compound & space group & method & work function [eV] \\
\hline
TiCrC2(10-10) surface & P6_3/mmc, No. 194 & DFT-r2SCAN & 4.23 \\